C19H12BrN3O2 (space group P-1) / r2SCAN+rVV10 / effective electron mass at 6° to the a direction: 20 mₑ
orthorhombic Cd2GePbRb4 (space group Amm2, no. 38) / r2SCAN meta-GGA / a-axis electron effective mass: 0.35 mₑ / electron effective mass along the b axis: 0.53 mₑ / effective mass of electrons along the crystallographic c axis: 1.1 mₑ
monoclinic AcPuS4Tl2 (space group P2/m, no. 10) / r2SCAN+rVV10 / me* (2° from a*): 2.9 mₑ / electron effective mass along the b axis: 3.4 mₑ / electron effective mass me* at 2° from c: 8.0 mₑ
C10H8Cl4N2Zn (space group P-1) / r2SCAN+rVV10 / me* at 13° from b: 3.8 mₑ / me* (14° from a*): 11 mₑ
tetragonal K2MoNaO4 (space group I-4, no. 82) / r2SCAN+U / electron eff. mass (ab plane): 4.6 mₑ / effective mass of electrons along the crystallographic c axis: 7.1 mₑ
rhombohedral Ag2Br6CrNa (space group R3, no. 146) / r2SCAN+U+rVV10 / electron eff. mass (ab plane): 3.2 mₑ / effective mass of electrons along the crystallographic c axis: 3.0 mₑ
monoclinic Cs3KNp2Se6 (space group C2/m, no. 12) / r2SCAN+rVV10 / a-axis electron effective mass: 30 mₑ
monoclinic Bi2CoO6Sn (space group P2_1/c, no. 14) / r2SCAN+U / electron effective mass at 3° from [10−1]: 2.9 mₑ / me* (22° from a*): 3.7 mₑ / electron effective mass along the b axis: 6.8 mₑ